Task: estimate the HSE result for the C(i)-Ge(Si) associate in silicon (Si) (charge +1, spin 1/2, about Cs symmetry, nucleus: Si with 1 C at 1.85 Å and 3 Si at 2.34 to 2.45 Å, 1.85 Å from the atom with the most spin) (remark: sensitive to the k-mesh; rough, as it's sensitive to the k-mesh; the isotropic part lacks core polarization).
Answer: A_iso(²⁹Si) 31.6 MHz and anisotropic ²⁹Si hyperfine constant b (A∥ = a + 2b) 0.49 MHz